Computed values

Compound; Symmetry; Case; Functional; Result
Cd2HgS3; Imm2; -; HSE06 hybrid DFT; "onset of strong absorption (10 per μm) 2.771 eV; extinction coefficient at 589 nm 0.294; refractive index at 193 nm 2.655; extinction coefficient at 193 nm 1.421"
Hf4NbCN4; Cm; neutral Nb-on-Hf antisite (site 4 of 4), 30-atom cell; MS-PBEl; density of states within about 0.4 eV of the Fermi level 0.298 states/eV per atom